Simulation summary

At the PBE level, LuCuO2 in P63/mmc shows a density of 7.54 g/cm³, an energy above competing phases of 10 meV/atom and a cohesive energy of 5.82 eV/atom.
At the r2SCAN+U level, brownmillerite Sr2Co2O5 in Ima2 shows a density of 5.24 g/cm³, an energy above competing phases of 8 meV/atom and a states at Fermi level of 0.31 per eV per atom.
At the PBE level, La2MgAs2I2 in R-3m shows a density of 4.79 g/cm³, an energy above competing phases of 67 meV/atom and a cohesive energy of 3.93 eV/atom.
At the r2SCAN+rVV10 level, Cs3Au3P2 in R-3m shows a density of 6.99 g/cm³, an energy above competing phases of -132 meV/atom and a cohesive energy of 3.21 eV/atom.